Within HSE06 hybrid DFT, Mo incorporated on the Si sublattice (Mo_Si) in 3C-silicon carbide (F-43m, No. 216) (3C polytype, charge +1, spin 1/2, about D2d symmetry, nucleus: C with 3 Si at 1.89 to 1.91 Å and 1 Mo at 1.98 Å, 1.98 Å from the atom with the most spin, mean of 4 alike) is found to have an isotropic ¹³C hyperfine coupling a of -14.5 MHz, an axial ¹³C hyperfine coupling b (A∥ = a + 2b) of 1.85 MHz, a net spin on the atom (in its Voronoi cell) of 0.014 electrons, a net s spin on the atom (in its PAW sphere) of -0.002 electrons and a net p spin on the atom (in its PAW sphere) of -0.009 electrons.